Simulation summary

mBJ run on CuCdHgGaS4 (I-4, #82) finished: theoretical VBM–CBM gap = 0.9 eV
PBEsol run on ordered TaSi0.5Ge0.5 (Pmc2_1, #26) finished: theoretical VBM–CBM gap = 0.0 eV
GAM run on U3Si (I4/mcm), +2.4% biaxial strain in the (100) plane finished: theoretical VBM–CBM gap = 0.0 eV [measured: unstrained U3Si (I4/mcm): band gap = 0 eV (metallic, no gap)]
TASK run on carbon dioxide (Pbcn, #60) finished: theoretical VBM–CBM gap = 9.6 eV
r2SCAN+D4 run on carbon diselenide (P4_2/mnm, #136) finished: theoretical VBM–CBM gap = 2.6 eV
r2SCAN run on Sc6Sn2S (P-3m1) finished: theoretical VBM–CBM gap = 0.0 eV
HSE06 run on Li2CuSbS4 (Pc, #7), +2% (001) biaxial strain, out-of-plane dimension fixed finished: theoretical VBM–CBM gap = 2.1 eV
r2SCAN run on La2Pd4Al3Si (P-4m2, #115), under biaxial strain of +0.8% in the (100) plane finished: theoretical VBM–CBM gap = 0.0 eV
r2SCAN run on C28H16S2 (P21/c), at 6 GPa finished: theoretical VBM–CBM gap = 1.4 eV
rVV10+SOC run on Ca2LiGe3Al4 (P-4m2, #115) finished: theoretical VBM–CBM gap = 0.0 eV
r2SCAN run on MoCo2Pt (I4/mmm, #139), fixed MoCo2Ni cell finished: theoretical VBM–CBM gap = 0.0 eV
HSE06 run on SrHfS3 (R-3) finished: theoretical VBM–CBM gap = 3.4 eV
LDA run on NbSnPtS6 (P3m1), +1.12% shear strain between [1-100] and [11-20] finished: theoretical VBM–CBM gap = 0.0 eV
HSE06 run on ScFe6Ge4 (R-3m, #166), parallel spin configuration finished: theoretical VBM–CBM gap = 0.0 eV
r2SCAN+D3(BJ) run on VZrPtS6 (P3m1), on the lattice of HfZrPtS6 finished: theoretical VBM–CBM gap = 0.0 eV
r2SCAN+SOC run on HfSc5Ru8In2 (P2/m, #10) finished: theoretical VBM–CBM gap = 0.0 eV